Simulation summary

[r2SCAN+U fit to orders] Fe1 La1 Mn1 O6 Sr1 (space group No. 146), transition: Curie: mean-field Curie temperature from energy mapping = 314 K, Curie-Weiss temperature from energy mapping = 246 K, spin-wave bandwidth from exchange constants fitted to magnetic orderings = 115 meV